Simulation summary

Compound  Space group  Case  Theory  Result
Ni$_2$Pt  -  (001)-cut slab, ~11 Å thick, outermost Ni replaced by Fe  PBEsol  mean distance to the nearest neighbour 2.525 Å; height between the outermost atoms 9.087 Å; distance from a replaced site to the nearest atom of the rest of the film 2.497 Å
Co$_4$Mn  I4/m  (110)-oriented surface, slab thickness = 11.6 Å  r2SCAN  mean distance to the nearest neighbour 2.394 Å; distance between the film's outermost nuclei 10.61 Å; shortest distance between two atoms 2.295 Å
AgAu  P$\bar{6}$m2  (11$\bar{2}$0)-oriented surface, slab thickness = 5.7 Å  r2SCAN  mean distance to the nearest neighbour 2.749 Å; distance between the film's outermost nuclei 4.210 Å; shortest distance between two atoms 2.688 Å
Cu$_2$GaLa$_2$  P4/mbm  (101)-oriented surface, slab thickness = 3.5 Å  r2SCAN  mean distance to the nearest neighbour 2.657 Å; distance between the film's outermost nuclei 2.893 Å; shortest distance between two atoms 2.466 Å